First-principles data

Crystal & Space group & System & Method & Result \\
\hline
titanium disilicide & Cmcm & Cr diffusing interstitially, lattice constants a < c < b & optB86b-vdW on r²SCAN geometries & transition-state chromium magnetic moment 1.13 μ_B \\
nickel monosilicide & Pnma & Cr diffusing interstitially, lattice parameters b < a < c & RPBE on r²SCAN geometries & Cr magnetic moment in the lowest-energy configuration 1.28 μ_B \\